Relaxed structures from a DFT study of these cases:
- Ag on Ta's site in TaN (P-6m2)
- Ag on N's site in TaN (P-6m2)
- interstitial Ag in TaN (P-6m2)
- an added Ag atom in TaN (P-6m2)
- dissolved Ag in TaN (P-6m2)
- Ag migration by the interstitial mechanism in TaN (P-6m2)
- Ag migration by the vacancy mechanism in TaN (P-6m2)
- a neutral N vacancy in TaN (P-6m2)

They can include metastable forms and reference structures, such as a clean host or a free molecule. Learned potentials proposed many of the starting structures, and made any amorphous part.

The perfect supercell (64 N and 64 Ta atoms), relaxed in r2SCAN:
128
Lattice="0 0 -11.5389 5.873 -10.1722 0 -5.873 -10.1722 0" pbc="T T T"
N -0.004 -18.65 -10.097
N -1.472 -16.107 -10.097
N 1.464 -16.107 -10.097
N -2.94 -13.564 -10.097
N -0.004 -13.564 -10.097
N 2.933 -13.564 -10.097
N -4.409 -11.021 -10.097
N -1.472 -11.021 -10.097
N 1.464 -11.021 -10.097
N 4.401 -11.021 -10.097
N -2.94 -8.477 -10.097
N -0.004 -8.478 -10.097
N 2.933 -8.478 -10.097
N -1.472 -5.934 -10.097
N 1.464 -5.934 -10.097
N -0.004 -3.392 -10.097
Ta 1.464 -17.801 -8.655
Ta -0.004 -15.258 -8.655
Ta 2.933 -15.258 -8.655
Ta -1.472 -12.715 -8.655
Ta 1.464 -12.715 -8.655
Ta 4.401 -12.715 -8.655
Ta -2.94 -10.172 -8.655
Ta -0.004 -10.172 -8.655
Ta 2.933 -10.172 -8.655
Ta 5.869 -10.172 -8.655
Ta -1.472 -7.629 -8.655
Ta 1.464 -7.629 -8.655
Ta 4.401 -7.629 -8.655
Ta -0.004 -5.086 -8.655
Ta 2.933 -5.086 -8.655
Ta 1.464 -2.543 -8.655
N -0.004 -18.65 -7.213
N -1.472 -16.107 -7.213
N 1.464 -16.107 -7.213
N -2.94 -13.564 -7.213
N -0.004 -13.564 -7.213
N 2.933 -13.564 -7.213
N -4.409 -11.021 -7.213
N -1.472 -11.021 -7.213
N 1.464 -11.021 -7.213
N 4.401 -11.021 -7.213
N -2.94 -8.477 -7.213
N -0.004 -8.478 -7.213
N 2.933 -8.477 -7.213
N -1.472 -5.934 -7.213
N 1.464 -5.934 -7.213
N -0.004 -3.391 -7.213
Ta 1.464 -17.801 -5.77
Ta -0.004 -15.258 -5.77
Ta 2.933 -15.258 -5.77
Ta -1.472 -12.715 -5.77
Ta 1.464 -12.715 -5.77
Ta 4.401 -12.715 -5.77
Ta -2.94 -10.172 -5.77
Ta -0.004 -10.172 -5.77
Ta 2.933 -10.172 -5.77
Ta 5.869 -10.172 -5.77
Ta -1.472 -7.629 -5.77
Ta 1.464 -7.629 -5.77
Ta 4.401 -7.629 -5.77
Ta -0.004 -5.086 -5.77
Ta 2.933 -5.086 -5.77
Ta 1.464 -2.543 -5.77
N -0.004 -18.65 -4.328
N -1.472 -16.107 -4.328
N 1.464 -16.107 -4.328
N -2.94 -13.564 -4.328
N -0.004 -13.564 -4.328
N 2.933 -13.564 -4.328
N -4.409 -11.021 -4.328
N -1.472 -11.021 -4.328
N 1.464 -11.021 -4.328
N 4.401 -11.021 -4.328
N -2.94 -8.477 -4.328
N -0.004 -8.478 -4.328
N 2.933 -8.477 -4.328
N -1.472 -5.934 -4.328
N 1.464 -5.934 -4.328
N -0.004 -3.391 -4.328
Ta 1.464 -17.801 -2.885
Ta -0.004 -15.258 -2.886
Ta 2.933 -15.258 -2.885
Ta -1.472 -12.715 -2.885
Ta 1.464 -12.715 -2.886
Ta 4.401 -12.715 -2.886
Ta -2.94 -10.172 -2.885
Ta -0.004 -10.172 -2.885
Ta 2.933 -10.172 -2.885
Ta 5.869 -10.172 -2.885
Ta -1.472 -7.629 -2.885
Ta 1.464 -7.629 -2.885
Ta 4.401 -7.629 -2.886
Ta -0.004 -5.086 -2.885
Ta 2.933 -5.086 -2.886
Ta 1.464 -2.543 -2.885
N -0.004 -18.65 -1.443
N -1.472 -16.107 -1.443
N 1.464 -16.107 -1.443
N -2.94 -13.564 -1.443
N -0.004 -13.564 -1.443
N 2.933 -13.564 -1.443
N -4.409 -11.021 -1.443
N -1.472 -11.021 -1.443
N 1.464 -11.021 -1.443
N 4.401 -11.021 -1.443
N -2.94 -8.477 -1.443
N -0.004 -8.478 -1.443
N 2.933 -8.478 -1.443
N -1.472 -5.934 -1.443
N 1.464 -5.934 -1.443
N -0.004 -3.392 -1.443
Ta 1.464 -17.801 -0.001
Ta -0.004 -15.258 -0.001
Ta 2.933 -15.258 -0.001
Ta -1.472 -12.715 -0.001
Ta 1.464 -12.715 -0.001
Ta 4.401 -12.715 -0.001
Ta -2.94 -10.172 -0.001
Ta -0.004 -10.172 -0.001
Ta 2.933 -10.172 -0.001
Ta 5.869 -10.172 -0.001
Ta -1.472 -7.629 -0.001
Ta 1.464 -7.629 -0.001
Ta 4.401 -7.629 -0.001
Ta -0.004 -5.086 -0.001
Ta 2.933 -5.086 -0.001
Ta 1.464 -2.543 -0.001
